Simulation summary

USn (space group P63/mmc, hexagonal) was studied in MACE-MPA-0 (machine-learned potential) (remark: without LO-TO splitting), where its highest optical phonon frequency at Γ equals 135 cm-1.